Simulation summary

Task: estimate the GGA-PBEsol result for TaIrO4 [Pmn21].
Answer: mean density of states in a window of roughly ±0.4 eV centred on E_F 0.352 states/eV per atom

Q: What does GGA-PBE give for cubic SrSnO3 [Pm-3m]?
A: The bulk modulus B is 144 GPa.

Q: What does vdW-DF-cx give for an isolated sheet of MnBi2Te4 [R-3m] (2L)?
A: The E_vac − E_CBM is 4.05 eV.

Q: What does GGA-PBEsol give for oxygen replacing hydrogen (O_H) in LaH2F [P6/mmm] (12.5% O doping)?
A: The cell parameter a is 4.179 Å, the c is 4.613 Å, the average distance from the dopant site to its 6 nearest neighbors is 2.399 Å and the relative change in volume per atom is 1.968 %.

Task: estimate the r2SCAN+D3(BJ) result for the (010) surface of In2GaAsP2 [Cc] (18.5 Å film).
Answer: ionization energy 5.35 eV

Q: What does GGA-PBEsol give for the TiCrO4(100) surface [Pmn21] (5.8 Å thick film)?
A: The magnetic moment is 0.33 μB per atom.

Q: What does r2SCAN+D3(BJ) give for an isolated sheet of In2SeS [R3m] (1 monolayer) (remark: doubtful)?
A: The E_vac − E_CBM is 4.41 eV.

Q: What does PBE+D3(BJ) give for an isolated sheet of Sc2SeTe2 [R3m] (2L) (remark: doubtful)?
A: The E_vac − E_CBM is 4.67 eV.